{"formula": "α-quartz SiO2(10-10) with 7.6 vicinal silanols per nm²", "case": "Hf atom (in Cl3Hf; bonded to 3 Cl, and to 3 O of the surface) of the adsorbed product of the step O-H* + HfCl4 → O-HfCl3* + HCl, coverage = 0.76/nm2", "xc": "PBEsol ΔSCF on r²SCAN+rVV10 geometries", "remark": "its lab check passed, but had no case like this; its calibration, in a metal, may not carry over; the product may have lower forms; less sure for a transition metal in a compound", "core-level Hf 4f7/2 binding energy (from the vacuum level of the adsorbate-free surface, calibrated to one measured line) [eV]": 22.77}
{"formula": "a-Al2O3 with an OH site density of 7.2 sites/nm²", "case": "reaction O-H* + MoCl5 → O-MoCl4* + HCl at a full inhibitor layer of 1,2,4-triazole (bound by triazole + OH* → C2H2N3* + H2O; 2.7 per nm²), less one molecule per cell,, at a gas pressure of 10 Pa, in a 1.11 nm² simulation cell", "xc": "transition-state theory on optB88-vdW//r²SCAN+rVV10", "remark": "not checked against measurements; one patch of a glass that a learned potential made; the slab has a lower form; with estimated vibrations", "log10 of the net rate per site in s⁻¹, ignoring competing reactions (250 °C)": 4.1, "log10 of the net rate per site in s⁻¹, ignoring competing reactions (400 °C)": 4.1, "log10 of the net rate per site in s⁻¹, ignoring competing reactions (550 °C)": 4.0}